{"compound": "(110) face of bare molybdenum", "system": "ordered monolayer of the alkyne C14H26 (R-C≡CH → RCC* + ½ H2, R = dodecyl), molecules packed at 4.09 per nm², 2 to a cell", "method": "optB88-vdW on rev-vdW-DF2 geometries", "remark": "not checked against measurements; noisy by about 0.05 eV", "bare-substrate work function [eV]": 4.85}